Simulation summary

We ran DFT (r2SCAN) on interstitial H at the core of the 30° Shockley partial dislocation with C core atoms in SiC [F-43m, cubic] (Burgers vector 1/6⟨112⟩, line along ⟨110⟩, glide plane (111), core structure: glide set, with its core atoms paired along the line, one defect per 12.3 Å of line) and found that its distance from H to its nearest atom (in the bulk, charge +1) is 1.11 Å and its Löwdin charge of H (in the bulk, charge +1) is 0.27 e.
When an interstitial hydrogen atom at a ⟨100⟩-type edge dislocation in Ta [Im-3m, cubic] (Burgers vector ⟨100⟩, line along ⟨011⟩, glide plane (011), one defect per 9.3 Å of line) is calculated with DFT (PBEsol), the distance from H to its nearest atom (in the bulk) is 1.90 Å and the Löwdin charge of H (in the bulk) is -0.10 e.